Relaxed structures from a DFT study of these cases:
- a 2-atom Au cluster on bare RuO2(110)
- a single Au adatom on bare RuO2(110)
- a 3-atom Au cluster on bare RuO2(110)
- a 4-atom Au cluster on bare RuO2(110)
- a 5-atom Au cluster on bare RuO2(110)
- a 6-atom Au cluster on bare RuO2(110)

They can include metastable forms and reference structures, such as a clean host or a free molecule. Learned potentials proposed many of the starting structures, and made any amorphous part.

A slab (Au5O72Ru36, net moment 8.8 μB), relaxed in r2SCAN+rVV10 with the first 36 atoms held:
113
Lattice="11.253 0 0 -4.1649 10.4539 0 0 0 27.3" pbc="T T F"
O 0 0 2
O 8.684 1.742 2
O 6.114 3.484 2
O 3.544 5.227 2
O 0.975 6.969 2
O -1.595 8.711 2
O 2.367 0.725 3.229
Ru 4.342 0.871 3.229
Ru 9.968 0.871 3.229
O 6.316 1.017 3.229
O -0.202 2.467 3.229
Ru 1.772 2.613 3.229
Ru 7.399 2.613 3.229
O 3.747 2.759 3.229
O 8.481 4.21 3.229
Ru -0.797 4.356 3.229
Ru 4.829 4.356 3.229
O 1.177 4.502 3.229
O 5.912 5.952 3.229
Ru 2.259 6.098 3.229
Ru 7.886 6.098 3.229
O -1.393 6.244 3.229
O 3.342 7.694 3.229
Ru -0.31 7.84 3.229
Ru 5.316 7.84 3.229
O 7.291 7.986 3.229
O 0.772 9.437 3.229
Ru -2.88 9.582 3.229
Ru 2.747 9.582 3.229
O 4.721 9.728 3.229
O 0 0 4.457
O 8.684 1.742 4.457
O 6.114 3.484 4.457
O 3.544 5.227 4.457
O 0.975 6.969 4.457
O -1.595 8.711 4.457
O 4.343 0.87 5.101
O 1.771 2.614 5.107
O -0.796 4.354 5.107
O 7.885 6.098 5.101
O 5.314 7.842 5.1
O 2.749 9.581 5.1
Ru 3.053 1.745 6.332
Ru 0.488 3.484 6.35
Ru -2.078 5.224 6.332
Ru 6.599 6.971 6.323
Ru 4.031 8.711 6.328
Ru 1.464 10.452 6.323
Ru -0.001 -0.001 6.418
O 1.973 0.146 6.38
O 6.708 1.596 6.377
Ru 8.683 1.741 6.418
O -0.595 1.888 6.389
O 4.138 3.339 6.38
Ru 6.114 3.484 6.409
O 8.09 3.629 6.38
O 1.57 5.081 6.389
Ru 3.545 5.228 6.418
O 5.52 5.373 6.377
O -0.998 6.822 6.38
Ru 0.976 6.97 6.418
O 2.95 7.116 6.381
O 7.684 8.565 6.377
Ru -1.595 8.711 6.409
O 0.379 8.858 6.377
O 5.113 10.306 6.381
O 4.349 0.866 7.556
O 1.776 2.611 7.579
O -0.801 4.358 7.579
O 7.879 6.103 7.557
O 5.313 7.842 7.574
O 2.75 9.58 7.574
O 8.662 1.737 8.345
O 6.114 3.484 8.337
O 3.566 5.231 8.345
O 0.971 6.991 8.345
O -1.595 8.711 8.337
O 7.092 10.431 8.345
Ru 4.36 0.858 9.406
Ru 7.867 6.11 9.406
Ru 5.305 7.847 9.428
Ru 2.758 9.575 9.427
O -0.195 2.477 9.493
Ru 1.783 2.606 9.479
Ru -0.809 4.363 9.479
O 1.17 4.491 9.493
O 2.405 0.722 9.564
Ru 9.978 0.885 9.589
O 6.32 0.99 9.63
Ru 7.391 2.624 9.643
O 3.763 2.725 9.564
O 8.465 4.243 9.564
Ru 4.836 4.344 9.643
O 5.907 5.978 9.63
Ru 2.25 6.083 9.589
O -1.431 6.246 9.564
Ru -0.323 7.842 9.643
O 7.264 7.98 9.631
O 0.798 9.442 9.63
Ru -2.867 9.58 9.643
O 3.341 7.693 9.651
O 4.721 9.729 9.652
O 6.114 3.485 10.766
O -1.595 8.711 10.766
O 0.085 0.055 10.855
O 8.704 1.841 10.855
O 3.524 5.128 10.855
O 0.89 6.913 10.855
Au 1.021 1.537 12.031
Au 9.735 3.258 12.031
Au 2.493 3.709 12.031
Au -0.045 5.43 12.031
Au 0.487 3.484 13.788

A slab (Au5O72Ru36, net moment 4.2 μB), relaxed in RPBE with the first 36 atoms held:
113
Lattice="11.253 0 0 -4.1649 10.4539 0 0 0 27.3" pbc="T T F"
O 0 0 2
O 8.684 1.742 2
O 6.114 3.484 2
O 3.544 5.227 2
O 0.975 6.969 2
O -1.595 8.711 2
O 2.367 0.725 3.229
Ru 4.342 0.871 3.229
Ru 9.968 0.871 3.229
O 6.316 1.017 3.229
O -0.202 2.467 3.229
Ru 1.772 2.613 3.229
Ru 7.399 2.613 3.229
O 3.747 2.759 3.229
O 8.481 4.21 3.229
Ru -0.797 4.356 3.229
Ru 4.829 4.356 3.229
O 1.177 4.502 3.229
O 5.912 5.952 3.229
Ru 2.259 6.098 3.229
Ru 7.886 6.098 3.229
O -1.393 6.244 3.229
O 3.342 7.694 3.229
Ru -0.31 7.84 3.229
Ru 5.316 7.84 3.229
O 7.291 7.986 3.229
O 0.772 9.437 3.229
Ru -2.88 9.582 3.229
Ru 2.747 9.582 3.229
O 4.721 9.728 3.229
O 0 0 4.457
O 8.684 1.742 4.457
O 6.114 3.484 4.457
O 3.544 5.227 4.457
O 0.975 6.969 4.457
O -1.595 8.711 4.457
O 4.342 0.871 5.149
O 7.885 6.098 5.149
O 5.315 7.841 5.146
O 2.749 9.581 5.146
O 1.772 2.614 5.154
O -0.797 4.355 5.154
O 1.969 0.14 6.444
O 6.713 1.603 6.441
Ru 3.055 1.744 6.398
O -0.597 1.885 6.446
O 4.143 3.345 6.443
Ru 0.487 3.484 6.414
O 8.085 3.623 6.443
O 1.572 5.084 6.445
Ru -2.08 5.225 6.398
O 5.514 5.366 6.442
O -0.995 6.829 6.443
Ru 6.598 6.971 6.392
O 2.946 7.111 6.438
O 7.688 8.572 6.441
Ru 4.031 8.711 6.393
O 0.375 8.851 6.441
O 5.117 10.312 6.438
Ru 1.465 10.452 6.391
Ru -0.001 0.001 6.469
Ru 8.685 1.742 6.468
Ru 6.114 3.484 6.474
Ru 3.543 5.227 6.469
Ru 0.975 6.968 6.468
Ru -1.595 8.711 6.475
O 4.351 0.865 7.647
O 7.877 6.104 7.648
O 1.773 2.613 7.671
O -0.798 4.356 7.671
O 5.311 7.844 7.665
O 2.752 9.579 7.665
O 8.671 1.743 8.43
O 6.114 3.484 8.441
O 3.555 5.225 8.432
O 0.969 6.979 8.43
O -1.595 8.71 8.441
O -4.16 10.443 8.432
Ru 4.361 0.857 9.542
Ru 7.867 6.111 9.542
Ru 1.779 2.608 9.611
Ru -0.805 4.36 9.611
Ru 5.295 7.854 9.562
Ru 2.768 9.568 9.562
O 2.405 0.734 9.692
O 6.323 0.978 9.742
O -0.194 2.48 9.652
O 3.752 2.721 9.693
O 8.476 4.247 9.693
O 1.167 4.488 9.654
O 5.905 5.99 9.74
O -1.43 6.234 9.694
O 7.253 7.978 9.741
O 0.81 9.444 9.741
Ru 9.981 0.893 9.758
Ru 7.422 2.607 9.76
Ru 4.808 4.36 9.758
Ru 2.244 6.078 9.758
O 3.337 7.687 9.772
Ru -0.296 7.821 9.76
Ru -2.892 9.6 9.758
O 4.726 9.736 9.772
O 6.115 3.484 10.808
O -1.594 8.711 10.808
O 0.077 0.077 11.051
O 8.726 1.842 11.057
O 3.501 5.127 11.051
O 0.898 6.893 11.056
Au 0.986 1.53 12.353
Au 9.741 3.225 12.355
Au 2.489 3.747 12.356
Au -0.007 5.441 12.36
Au 0.489 3.483 14.229

A slab (Au6O72Ru36, net moment 2.2 μB), relaxed in PBEsol with the first 36 atoms held:
114
Lattice="11.253 0 0 -4.1649 10.4539 0 0 0 27.3" pbc="T T F"
O 0 0 2
O 8.684 1.742 2
O 6.114 3.484 2
O 3.544 5.227 2
O 0.975 6.969 2
O -1.595 8.711 2
O 2.367 0.725 3.229
Ru 4.342 0.871 3.229
Ru 9.968 0.871 3.229
O 6.316 1.017 3.229
O -0.202 2.467 3.229
Ru 1.772 2.613 3.229
Ru 7.399 2.613 3.229
O 3.747 2.759 3.229
O 8.481 4.21 3.229
Ru -0.797 4.356 3.229
Ru 4.829 4.356 3.229
O 1.177 4.502 3.229
O 5.912 5.952 3.229
Ru 2.259 6.098 3.229
Ru 7.886 6.098 3.229
O -1.393 6.244 3.229
O 3.342 7.694 3.229
Ru -0.31 7.84 3.229
Ru 5.316 7.84 3.229
O 7.291 7.986 3.229
O 0.772 9.437 3.229
Ru -2.88 9.582 3.229
Ru 2.747 9.582 3.229
O 4.721 9.728 3.229
O 0 0 4.457
O 8.684 1.742 4.457
O 6.114 3.484 4.457
O 3.544 5.227 4.457
O 0.975 6.969 4.457
O -1.595 8.711 4.457
O 4.343 0.87 5.115
O 1.781 2.607 5.114
O -0.788 4.349 5.111
O 7.876 6.104 5.111
O 5.308 7.846 5.115
O 2.745 9.584 5.115
Ru 5.627 0 6.326
Ru 3.057 1.742 6.331
Ru 0.501 3.475 6.324
Ru -2.082 5.227 6.307
Ru 6.588 6.978 6.324
Ru 4.032 8.711 6.331
Ru 0 0 6.397
O 1.967 0.138 6.374
O 6.714 1.603 6.366
Ru 8.683 1.741 6.39
O -0.601 1.878 6.374
O 4.144 3.348 6.374
Ru 6.113 3.483 6.391
O 8.082 3.622 6.367
O 1.577 5.09 6.374
Ru 3.544 5.227 6.397
O 5.512 5.364 6.374
O -0.994 6.832 6.367
Ru 0.976 6.97 6.39
O 2.944 7.105 6.374
O 7.689 8.575 6.375
Ru -1.594 8.713 6.391
O 0.375 8.85 6.366
O 5.121 10.316 6.374
O -0.793 4.352 7.51
O 7.881 6.101 7.51
O 4.34 0.872 7.552
O 1.791 2.6 7.56
O 5.297 7.853 7.56
O 2.748 9.582 7.552
O 0 0 8.327
O 8.673 1.706 8.312
O 6.085 3.461 8.312
O 3.544 5.227 8.326
O 1.004 6.992 8.311
O -1.584 8.747 8.313
Ru 4.339 0.873 9.418
O 8.478 4.205 9.393
Ru -0.809 4.363 9.394
Ru 7.898 6.09 9.394
O -1.389 6.248 9.393
Ru 2.75 9.58 9.418
O -0.207 2.486 9.453
Ru 1.75 2.628 9.494
O 1.157 4.499 9.453
O 5.931 5.955 9.453
Ru 5.338 7.825 9.494
O 7.295 7.967 9.453
O 2.383 0.758 9.613
Ru 9.955 0.875 9.59
O 6.306 1.001 9.574
Ru 7.394 2.605 9.56
O 3.722 2.732 9.613
Ru 4.837 4.345 9.589
Ru 2.251 6.109 9.59
O 3.367 7.721 9.613
Ru -0.304 7.848 9.56
O 0.783 9.452 9.574
Ru -2.867 9.579 9.589
O 4.705 9.695 9.613
O 0 0 10.634
O 3.544 5.227 10.634
O 8.719 1.811 10.807
O 6.165 3.542 10.805
O 0.925 6.911 10.807
O -1.631 8.642 10.805
Au 9.592 3.4 11.978
Au 7.313 4.941 11.977
Au -0.225 5.513 11.978
Au -2.505 7.055 11.976
Au 1.064 3.092 12.073
Au 6.022 7.362 12.073

A slab (Au6O72Ru36, net moment 2.9 μB), relaxed in PBEsol with the first 36 atoms held:
114
Lattice="11.253 0 0 -4.1649 10.4539 0 0 0 27.3" pbc="T T F"
O 0 0 2
O 8.684 1.742 2
O 6.114 3.484 2
O 3.544 5.227 2
O 0.975 6.969 2
O -1.595 8.711 2
O 2.367 0.725 3.229
Ru 4.342 0.871 3.229
Ru 9.968 0.871 3.229
O 6.316 1.017 3.229
O -0.202 2.467 3.229
Ru 1.772 2.613 3.229
Ru 7.399 2.613 3.229
O 3.747 2.759 3.229
O 8.481 4.21 3.229
Ru -0.797 4.356 3.229
Ru 4.829 4.356 3.229
O 1.177 4.502 3.229
O 5.912 5.952 3.229
Ru 2.259 6.098 3.229
Ru 7.886 6.098 3.229
O -1.393 6.244 3.229
O 3.342 7.694 3.229
Ru -0.31 7.84 3.229
Ru 5.316 7.84 3.229
O 7.291 7.986 3.229
O 0.772 9.437 3.229
Ru -2.88 9.582 3.229
Ru 2.747 9.582 3.229
O 4.721 9.728 3.229
O 0 0 4.457
O 8.684 1.742 4.457
O 6.114 3.484 4.457
O 3.544 5.227 4.457
O 0.975 6.969 4.457
O -1.595 8.711 4.457
O 4.351 0.865 5.11
O 1.772 2.613 5.108
O -0.806 4.362 5.11
O 7.883 6.1 5.112
O 5.316 7.84 5.108
O 2.75 9.581 5.111
Ru 5.627 -0.001 6.323
Ru 3.066 1.736 6.31
Ru 0.479 3.49 6.31
Ru -2.083 5.227 6.323
Ru 6.599 6.971 6.318
Ru 4.034 8.71 6.318
Ru 0.002 0.002 6.382
O 1.972 0.136 6.369
O 6.714 1.607 6.384
Ru 8.682 1.741 6.41
O -0.604 1.882 6.369
O 4.148 3.345 6.369
Ru 6.115 3.486 6.41
O 8.083 3.619 6.384
O 1.573 5.091 6.369
Ru 3.543 5.224 6.382
O 5.515 5.363 6.369
O -0.991 6.832 6.384
Ru 0.976 6.971 6.411
O 2.942 7.108 6.369
O 7.691 8.572 6.369
Ru -1.596 8.71 6.41
O 0.371 8.848 6.384
O 5.118 10.317 6.369
O 4.356 0.861 7.547
O 1.772 2.613 7.491
O -0.811 4.365 7.547
O 7.881 6.101 7.534
O 5.316 7.84 7.543
O 2.752 9.579 7.534
O 8.664 1.743 8.348
O 6.133 3.483 8.348
O 3.56 5.25 8.282
O 0.966 6.987 8.348
O -1.587 8.693 8.348
O 7.072 10.43 8.283
O 2.36 0.74 9.402
O -0.186 2.466 9.403
Ru 1.772 2.613 9.368
O 3.73 2.76 9.402
O 1.184 4.487 9.403
Ru 7.878 6.103 9.399
Ru 5.316 7.84 9.41
Ru 2.754 9.577 9.399
Ru 4.341 0.872 9.457
Ru -0.797 4.355 9.457
Ru 9.996 0.85 9.564
O 6.32 0.982 9.565
Ru 7.399 2.613 9.6
O 8.477 4.244 9.565
Ru 4.801 4.377 9.564
O 5.917 5.968 9.566
Ru 2.289 6.08 9.564
O -1.427 6.235 9.565
O 3.354 7.705 9.567
Ru -0.31 7.84 9.601
O 7.278 7.975 9.566
O 0.806 9.445 9.565
Ru -2.91 9.6 9.564
O 4.715 9.713 9.566
O 0.043 0.063 10.831
O 8.765 1.804 10.763
O 6.032 3.422 10.763
O 3.501 5.163 10.832
O 0.947 6.87 10.763
O -1.567 8.81 10.763
Au 3.335 0.012 11.94
Au 4.767 2.124 11.94
Au -1.223 3.103 11.94
Au 0.208 5.215 11.94
Au 1.056 1.558 12.002
Au 2.487 3.669 12.002

A slab (Au6O72Ru36, net moment 3.6 μB), relaxed in PBEsol with the first 36 atoms held:
114
Lattice="11.253 0 0 -4.1649 10.4539 0 0 0 27.3" pbc="T T F"
O 0 0 2
O 8.684 1.742 2
O 6.114 3.484 2
O 3.544 5.227 2
O 0.975 6.969 2
O -1.595 8.711 2
O 2.367 0.725 3.229
Ru 4.342 0.871 3.229
Ru 9.968 0.871 3.229
O 6.316 1.017 3.229
O -0.202 2.467 3.229
Ru 1.772 2.613 3.229
Ru 7.399 2.613 3.229
O 3.747 2.759 3.229
O 8.481 4.21 3.229
Ru -0.797 4.356 3.229
Ru 4.829 4.356 3.229
O 1.177 4.502 3.229
O 5.912 5.952 3.229
Ru 2.259 6.098 3.229
Ru 7.886 6.098 3.229
O -1.393 6.244 3.229
O 3.342 7.694 3.229
Ru -0.31 7.84 3.229
Ru 5.316 7.84 3.229
O 7.291 7.986 3.229
O 0.772 9.437 3.229
Ru -2.88 9.582 3.229
Ru 2.747 9.582 3.229
O 4.721 9.728 3.229
O 0 0 4.457
O 8.684 1.742 4.457
O 6.114 3.484 4.457
O 3.544 5.227 4.457
O 0.975 6.969 4.457
O -1.595 8.711 4.457
O 4.34 0.872 5.111
O 1.772 2.614 5.11
O -0.795 4.354 5.108
O 7.885 6.099 5.112
O 5.316 7.841 5.117
O 2.748 9.582 5.116
Ru 5.628 -0.001 6.321
Ru 3.054 1.744 6.318
Ru 0.488 3.484 6.319
Ru -2.079 5.225 6.313
Ru 6.598 6.971 6.326
Ru 4.033 8.71 6.334
Ru 11.25 0.003 6.402
O 1.967 0.136 6.38
O 6.715 1.604 6.369
Ru 8.682 1.742 6.385
O -0.6 1.881 6.369
O 4.146 3.349 6.38
Ru 6.116 3.484 6.397
O 8.082 3.623 6.366
O 1.575 5.088 6.369
Ru 3.54 5.228 6.403
O 5.508 5.364 6.381
O -0.995 6.832 6.366
Ru 0.974 6.971 6.385
O 2.945 7.107 6.377
O 7.687 8.578 6.382
Ru -1.594 8.71 6.397
O 0.374 8.849 6.369
O 5.119 10.314 6.377
O 4.336 0.875 7.527
O 1.767 2.617 7.544
O -0.794 4.353 7.541
O 7.894 6.092 7.526
O 2.741 9.586 7.547
O 5.321 7.837 7.556
O 0.011 0.003 8.335
O 8.677 1.753 8.295
O 6.125 3.483 8.324
O 3.546 5.215 8.335
O 0.962 6.971 8.295
O -1.589 8.702 8.324
Ru 4.324 0.883 9.392
Ru 1.754 2.626 9.413
Ru -0.781 4.345 9.408
Ru 7.909 6.083 9.391
O 6.278 1.004 9.523
O 5.958 5.96 9.515
O 3.336 7.716 9.466
Ru 5.315 7.841 9.462
O 7.3 7.939 9.515
O 0.77 9.477 9.523
Ru 2.737 9.589 9.451
O 4.698 9.725 9.466
O 2.365 0.758 9.56
Ru 9.931 0.872 9.57
O -0.208 2.471 9.588
Ru 7.42 2.584 9.598
O 3.715 2.75 9.56
O 8.522 4.216 9.574
Ru 4.845 4.356 9.575
O 1.171 4.506 9.588
Ru 2.244 6.132 9.57
O -1.383 6.204 9.574
Ru -0.275 7.831 9.598
Ru -2.874 9.567 9.575
O 6.129 3.473 10.621
O -1.579 8.702 10.621
O 3.619 5.327 10.777
O 7.022 10.347 10.777
O 8.589 1.632 10.885
O 1.042 7.098 10.884
Au 4.482 6.797 11.972
Au 5.976 9.001 11.972
Au 7.654 0.267 12.093
Au 1.964 8.471 12.093
Au 4.159 8.625 13.815
Au 1.999 10.089 14.21

A slab (Au6O72Ru36, net moment 8.1 μB), relaxed in r2SCAN+rVV10 with the first 36 atoms held:
114
Lattice="11.253 0 0 -4.1649 10.4539 0 0 0 27.3" pbc="T T F"
O 0 0 2
O 8.684 1.742 2
O 6.114 3.484 2
O 3.544 5.227 2
O 0.975 6.969 2
O -1.595 8.711 2
O 2.367 0.725 3.229
Ru 4.342 0.871 3.229
Ru 9.968 0.871 3.229
O 6.316 1.017 3.229
O -0.202 2.467 3.229
Ru 1.772 2.613 3.229
Ru 7.399 2.613 3.229
O 3.747 2.759 3.229
O 8.481 4.21 3.229
Ru -0.797 4.356 3.229
Ru 4.829 4.356 3.229
O 1.177 4.502 3.229
O 5.912 5.952 3.229
Ru 2.259 6.098 3.229
Ru 7.886 6.098 3.229
O -1.393 6.244 3.229
O 3.342 7.694 3.229
Ru -0.31 7.84 3.229
Ru 5.316 7.84 3.229
O 7.291 7.986 3.229
O 0.772 9.437 3.229
Ru -2.88 9.582 3.229
Ru 2.747 9.582 3.229
O 4.721 9.728 3.229
O 0 0 4.457
O 8.684 1.742 4.457
O 6.114 3.484 4.457
O 3.544 5.227 4.457
O 0.975 6.969 4.457
O -1.595 8.711 4.457
O 4.35 0.865 5.102
O 1.772 2.613 5.102
O -0.806 4.361 5.102
O 7.885 6.099 5.102
O 5.316 7.84 5.101
O 2.748 9.582 5.102
Ru 5.627 -0.001 6.337
Ru 3.066 1.736 6.325
Ru 0.479 3.49 6.325
Ru -2.083 5.227 6.337
Ru 6.6 6.97 6.327
Ru 4.032 8.711 6.327
O 1.976 0.144 6.378
O 6.708 1.597 6.393
Ru 8.683 1.74 6.427
O -0.597 1.889 6.378
O 4.142 3.338 6.378
Ru 6.115 3.486 6.427
O 8.09 3.629 6.393
O 1.569 5.082 6.378
Ru 3.545 5.228 6.396
O 5.522 5.372 6.378
O -0.998 6.822 6.393
Ru 0.976 6.971 6.427
O 2.948 7.118 6.378
O 7.685 8.562 6.378
Ru -1.596 8.71 6.427
O 0.378 8.858 6.393
O 5.11 10.308 6.378
Ru 7.087 10.452 6.396
O 1.772 2.613 7.523
O 4.359 0.859 7.577
O -0.814 4.367 7.577
O 7.881 6.101 7.574
O 5.316 7.84 7.575
O 2.752 9.579 7.574
O 3.576 5.273 8.303
O 7.057 10.407 8.303
O 8.67 1.728 8.369
O 6.127 3.498 8.369
O 0.983 6.987 8.369
O -1.603 8.694 8.369
O 2.349 0.737 9.435
O -0.184 2.454 9.435
Ru 1.772 2.613 9.39
O 3.729 2.772 9.435
O 1.196 4.49 9.435
Ru 7.878 6.103 9.428
Ru 5.316 7.84 9.428
Ru 2.755 9.577 9.428
Ru 4.336 0.875 9.473
Ru -0.792 4.351 9.473
Ru 10.006 0.846 9.61
O 6.324 0.992 9.613
Ru 7.399 2.613 9.637
O 8.473 4.235 9.613
Ru 4.792 4.38 9.61
Ru 2.296 6.072 9.61
O -1.419 6.242 9.613
Ru -0.31 7.84 9.637
O 0.798 9.438 9.613
Ru -2.917 9.608 9.61
O 5.912 5.967 9.652
O 3.356 7.701 9.652
O 7.277 7.98 9.652
O 4.72 9.713 9.652
O 8.749 1.773 10.836
O 6.048 3.454 10.836
O 0.97 6.896 10.836
O -1.591 8.784 10.836
O 0.032 0.047 10.92
O 3.512 5.18 10.921
Au 3.32 0.013 11.996
Au 4.76 2.138 11.996
Au -1.216 3.089 11.996
Au 0.224 5.213 11.996
Au 1.058 1.56 12.081
Au 2.487 3.667 12.081

A slab (Au6O72Ru36, net moment 5 μB), relaxed in RPBE with the first 36 atoms held:
114
Lattice="11.253 0 0 -4.1649 10.4539 0 0 0 27.3" pbc="T T F"
O 0 0 2
O 8.684 1.742 2
O 6.114 3.484 2
O 3.544 5.227 2
O 0.975 6.969 2
O -1.595 8.711 2
O 2.367 0.725 3.229
Ru 4.342 0.871 3.229
Ru 9.968 0.871 3.229
O 6.316 1.017 3.229
O -0.202 2.467 3.229
Ru 1.772 2.613 3.229
Ru 7.399 2.613 3.229
O 3.747 2.759 3.229
O 8.481 4.21 3.229
Ru -0.797 4.356 3.229
Ru 4.829 4.356 3.229
O 1.177 4.502 3.229
O 5.912 5.952 3.229
Ru 2.259 6.098 3.229
Ru 7.886 6.098 3.229
O -1.393 6.244 3.229
O 3.342 7.694 3.229
Ru -0.31 7.84 3.229
Ru 5.316 7.84 3.229
O 7.291 7.986 3.229
O 0.772 9.437 3.229
Ru -2.88 9.582 3.229
Ru 2.747 9.582 3.229
O 4.721 9.728 3.229
O 0 0 4.457
O 8.684 1.742 4.457
O 6.114 3.484 4.457
O 3.544 5.227 4.457
O 0.975 6.969 4.457
O -1.595 8.711 4.457
O 5.316 7.84 5.144
O 4.349 0.866 5.151
O 1.772 2.613 5.151
O -0.804 4.36 5.151
O 7.889 6.096 5.151
O 2.744 9.584 5.151
Ru 0.001 0 6.439
Ru 5.624 0.002 6.409
O 1.976 0.139 6.433
Ru 3.065 1.737 6.395
O -0.601 1.887 6.434
O 4.146 3.34 6.433
Ru 0.479 3.49 6.395
O 1.569 5.087 6.434
Ru -2.079 5.225 6.409
Ru 3.544 5.226 6.439
O 5.52 5.367 6.429
Ru 6.601 6.969 6.39
O 2.944 7.114 6.43
O 7.689 8.566 6.429
Ru 4.031 8.711 6.39
O 5.113 10.313 6.43
O 6.713 1.606 6.462
Ru 8.685 1.739 6.486
Ru 6.113 3.487 6.486
O 8.084 3.62 6.462
O -0.992 6.831 6.462
Ru 0.978 6.969 6.486
Ru -1.598 8.711 6.486
O 0.372 8.849 6.462
O 1.772 2.613 7.626
O 4.349 0.866 7.678
O -0.805 4.361 7.678
O 7.88 6.102 7.658
O 5.316 7.84 7.657
O 2.753 9.579 7.658
O 3.556 5.244 8.375
O 7.077 10.437 8.375
O 8.681 1.735 8.472
O 6.116 3.492 8.472
O 0.981 6.974 8.473
O -1.601 8.707 8.472
Ru 1.772 2.613 9.535
Ru 5.316 7.84 9.548
O 2.359 0.744 9.623
Ru 4.34 0.872 9.629
O -0.181 2.466 9.623
O 3.725 2.76 9.623
Ru -0.796 4.355 9.629
O 1.186 4.482 9.623
Ru 7.874 6.106 9.554
Ru 2.759 9.574 9.554
O 6.321 0.986 9.726
O 8.476 4.24 9.726
O 5.912 5.972 9.746
O -1.423 6.237 9.726
O 3.36 7.702 9.746
O 7.272 7.979 9.746
O 0.803 9.444 9.726
O 4.721 9.709 9.746
Ru 10.034 0.832 9.759
Ru 7.399 2.613 9.752
Ru 4.764 4.394 9.759
Ru 2.319 6.052 9.759
Ru -0.31 7.84 9.752
Ru -2.939 9.629 9.759
O 8.759 1.773 10.95
O 6.039 3.454 10.95
O 0.974 6.888 10.95
O -1.594 8.793 10.95
O 0.019 0.027 11.12
O 3.526 5.2 11.12
Au 4.836 2.108 12.303
Au 9.962 3.118 12.303
Au 0.169 5.272 12.303
Au -0.79 10.408 12.303
Au 1.042 1.536 12.413
Au 2.502 3.69 12.413

A slab (Au6O72Ru36, net moment 8.3 μB), relaxed in r2SCAN+rVV10 with the first 36 atoms held:
114
Lattice="11.253 0 0 -4.1649 10.4539 0 0 0 27.3" pbc="T T F"
O 0 0 2
O 8.684 1.742 2
O 6.114 3.484 2
O 3.544 5.227 2
O 0.975 6.969 2
O -1.595 8.711 2
O 2.367 0.725 3.229
Ru 4.342 0.871 3.229
Ru 9.968 0.871 3.229
O 6.316 1.017 3.229
O -0.202 2.467 3.229
Ru 1.772 2.613 3.229
Ru 7.399 2.613 3.229
O 3.747 2.759 3.229
O 8.481 4.21 3.229
Ru -0.797 4.356 3.229
Ru 4.829 4.356 3.229
O 1.177 4.502 3.229
O 5.912 5.952 3.229
Ru 2.259 6.098 3.229
Ru 7.886 6.098 3.229
O -1.393 6.244 3.229
O 3.342 7.694 3.229
Ru -0.31 7.84 3.229
Ru 5.316 7.84 3.229
O 7.291 7.986 3.229
O 0.772 9.437 3.229
Ru -2.88 9.582 3.229
Ru 2.747 9.582 3.229
O 4.721 9.728 3.229
O 0 0 4.457
O 8.684 1.742 4.457
O 6.114 3.484 4.457
O 3.544 5.227 4.457
O 0.975 6.969 4.457
O -1.595 8.711 4.457
O 4.341 0.871 5.101
O 1.769 2.615 5.1
O -0.797 4.355 5.1
O 7.886 6.098 5.103
O 5.315 7.841 5.108
O 2.749 9.581 5.108
Ru 3.054 1.744 6.323
Ru 0.486 3.485 6.327
Ru -2.08 5.225 6.325
Ru 6.597 6.972 6.336
Ru 4.034 8.71 6.348
Ru 1.464 10.452 6.332
Ru 0.001 0.001 6.413
O 1.976 0.146 6.376
O 6.711 1.596 6.385
Ru 8.685 1.741 6.418
O -0.594 1.89 6.378
O 4.139 3.337 6.376
Ru 6.113 3.485 6.414
O 8.087 3.631 6.383
O 1.569 5.079 6.378
Ru 3.543 5.226 6.414
O 5.517 5.373 6.381
O -1 6.824 6.383
Ru 0.976 6.968 6.418
O 2.95 7.115 6.387
O 7.682 8.567 6.381
Ru -1.596 8.712 6.414
O 0.38 8.856 6.385
O 5.114 10.307 6.387
O 4.333 0.877 7.556
O 1.768 2.616 7.574
O -0.794 4.354 7.575
O 7.892 6.094 7.56
O 5.323 7.835 7.586
O 2.742 9.586 7.574
O 0.018 0.006 8.337
O 8.691 1.756 8.343
O 6.104 3.489 8.346
O 3.545 5.208 8.337
O 0.964 6.956 8.343
O -1.603 8.719 8.346
Ru 4.317 0.888 9.407
Ru 1.757 2.623 9.427
Ru -0.788 4.349 9.428
Ru 7.904 6.086 9.411
O 3.341 7.71 9.5
Ru 5.32 7.838 9.481
Ru 2.731 9.593 9.46
O 4.707 9.723 9.5
O 2.353 0.754 9.632
Ru 9.965 0.849 9.593
O 6.277 1.021 9.55
Ru 7.387 2.613 9.619
O 3.714 2.761 9.632
O 8.505 4.209 9.629
Ru 4.833 4.362 9.649
O 5.946 5.954 9.57
Ru 2.279 6.109 9.593
O -1.383 6.222 9.629
Ru -0.314 7.851 9.619
O 7.302 7.953 9.57
O 0.754 9.471 9.55
Ru -2.885 9.576 9.648
O -0.205 2.466 9.66
O 1.177 4.505 9.661
O 6.1 3.485 10.746
O -1.601 8.725 10.746
O 8.594 1.634 10.855
O 3.622 5.288 10.884
O 1.042 7.092 10.855
O 7.06 10.359 10.884
Au 4.519 6.779 12.044
Au 6.007 8.975 12.044
Au 7.635 0.33 12.114
Au 1.899 8.466 12.114
Au 4.093 8.67 13.81
Au 1.908 10.151 14.163
